We ran MACE-MPA-0 (machine-learned potential) on ordered Ga0.5Al1.5O3 in R-3 (50% unlike-species pairs, R-3 ordering) and found that its relative energy vs. R3 ordering is 3.217 meV atom⁻¹.